DFT results

We ran ωB97X-D3(BJ) on gaseous SiF3Br (name: bromotrifluorosilane) and found that its Si Hirshfeld charge is 0.56 e, its Hirshfeld charge per F atom is -0.18 e and its Br Hirshfeld charge is -0.04 e. When the reaction NH2* + aniline → NHPh* + NH3 on low-cristobalite SiO2(101) carrying 4.9 surface-bound NH2 species per nm² (1.63 nm² cell) is calculated with r²SCAN+rVV10 (remark: the slab has a lower form; the surface is metastable, as it has a lower form), the newly formed Si-N bond length in the product is 1.71 Å. When the gas-phase reaction YCl3(NMe3) → YCl3 + NMe3 is calculated with a collision-limit estimate on CCSD(T)//PBE0-D3(BJ) (remark: not checked against measurements), the upper-bound log10 k(p→∞) at 200 °C, with k in s⁻¹ is -0.8, the upper-bound log10 k(p→∞) at 300 °C, with k in s⁻¹ is 2.6 and the upper-bound log10 k(p→∞) at 400 °C, with k in s⁻¹ is 4.9. We ran CCSD(T)//ωB97X-D3(BJ) on the gas-phase dissociative ionization e⁻ + TaH2Cl → TaH2⁺ + Cl + 2 e⁻ (remark: not checked against measurements) and found that its thermochemical threshold at 0 K is 12.60 eV. When the Σ49 (853)[-111] symmetric tilt grain boundary in diamond-cubic Si is calculated with r2SCAN (remark: not checked against measurements), the bulk cleavage energy on the grain boundary planes is 3.32 J/m^2. When the aqueous cleavage of the Si-N bond of Si(NHSiH3)(NH2)2-NHSiH3 (a cluster model of silicon nitride) by water (3 further explicit waters, in pure water, associative path) is calculated with PBE0-D3(BJ)/SMD//B3LYP-D4 (remark: this method missed its lab check), the free energy of the pre-reaction complex with respect to the isolated reactants at 25 °C is 6.5 kJ/mol, the Gibbs free energy of the first transition state (Si-O bond formation) relative to the separated reactants at 25 °C is 74.7 kJ/mol, the free energy of intermediate 1 (adduct) at 25 °C with respect to the separated reactants is -4.5 kJ/mol, the relative free energy of the second transition structure (H transfer) at 25 °C, with the sum of the isolated reactants set to zero is 34.3 kJ/mol, the Gibbs free energy of the second intermediate (adduct) relative to the separated reactants at 25 °C is 30.4 kJ/mol and the Gibbs energy of the third reaction intermediate (adduct) minus the summed Gibbs energies of the individual reactants at 25 °C is 14.0 kJ/mol. We ran r²SCAN+rVV10 on TiCp2Cl2 adsorbed on hydroxylated α-Al2O3(0001), with 15.3 bridging OH per nm² (coverage 0.73 per nm², intact) and found that its deformation energy of the substrate is 0.07 eV, its E(adsorbate in adsorbed geometry) − E(relaxed free adsorbate) is 0.04 eV, its adsorbate-slab interaction energy, excluding deformation energies is -1.12 eV and its ΔEc,nl on adsorption (nonlocal dispersion term) is -0.52 eV. When dissociation of adsorbed W(CH3) into W(CH2)* and H* on Si-terminated t-WSi2(112) (tetragonal) is calculated with harmonic transition-state theory on rev-vdW-DF2 (remark: this method missed its lab check on barriers; the barrier may be too low, as DFT didn't follow the whole path), the log10 of the forward rate constant in s⁻¹ at 200 °C is 4.7, the log10 of the forward rate constant in s⁻¹ at 300 °C is 5.9, the log10 of the forward rate constant in s⁻¹ at 400 °C is 6.8 and the common logarithm of the rate constant of the back reaction in s⁻¹ per site, at 300 °C and unit coverages is 6.6. When an interstitial N2 molecule in amorphous In-Zn oxide (In:Zn = 5:1) (at a site beside a void where it rests at charge 0 as an N2 molecule, with N bonded to no metal, and N bonded to In at 2.56 Å, Fermi level at the conduction band minimum, against N2 gas) is calculated with HSE06 (remark: a learned potential made the glass; not checked against measurements; without dispersion; one site in one model), the formation energy at charge 0 is 1.31 eV. When an interstitial Mo atom in cubic cobalt disilicide (CoSi2) (No. 225) is calculated with PBEsol on r²SCAN geometries (remark: not checked against measurements), the solution energy of Mo relative to bulk Mo is 0.17 eV. When tBuOH adsorbed on bare TiN(100) (coverage 0.86 per nm², intact) is calculated with r²SCAN+rVV10, the deformation energy of the substrate is 0.06 eV, the E(adsorbate in adsorbed geometry) − E(relaxed free adsorbate) is 0.04 eV, the adsorbate-slab interaction energy, excluding deformation energies is -1.07 eV and the ΔEc,nl on adsorption (nonlocal dispersion term) is -0.39 eV. We ran ωB97X-D3(BJ) on gaseous HfCl(NMe2)2 (name: chlorobis(dimethylamido)hafnium) and found that its R_Hf–Cl is 2.386 Å, its center-to-ligand Hf-N separation is 2.017 Å, its chlorine–hafnium–nitrogen angle is 120 ° and its angle N-Hf-N is 119 °. When the gas-phase dissociative ionization e⁻ + HfI(NMe2)3 → Hf(NMe2)3⁺ + I + 2 e⁻ is calculated with ωB97M-V//ωB97X-D3(BJ) (remark: not checked against measurements), the thermochemical threshold at 0 K is 9.48 eV. When the reaction C4H9S* + H2O → BuSH + OH* at a full inhibitor layer of butanethiol (bound by BuSH → C4H9S* + ½ H2; 5.7 per nm²) on clean Ru(0001) (1.57 nm² cell) is calculated with rev-vdW-DF2//r²SCAN+rVV10 (remark: r2SCAN+rVV10 missed its lab check on layers' densities and losses), the final-state energy with products adsorbed, relative to reactants at infinite separation is 0.96 eV, the energy of the separated products relative to the separated reactants is 2.06 eV, the annealed-surface reaction energy, separated reactants to separated products is 1.43 eV and the desorption energy E_des of the gas-phase product is 1.10 eV. When polar orthorhombic (space group No. 29) ZrO2 with Ce on 12.5% of cation sites, the dopants arranged to fill adjacent cation planes normal to c in turn (stress-free, Zr28Ce4O64 cell) is calculated with r²SCAN+rVV10, the ECN of Ce is 6.8, the average first-shell bond length of Ce is 2.271 Å, the ECN of Zr is 6.7, the average first-shell bond length of Zr is 2.150 Å, the ECN of O is 3.4 and the average first-shell bond length of O is 2.160 Å. We ran ωB97M-V//ωB97X-D3(BJ) on gaseous FeCp(NH2) (name: amido(cyclopentadienyl)iron) (remark: not checked against measurements; a structure keeps a stray imaginary mode) and found that its ionization energy (adiabatic) is 7.50 eV.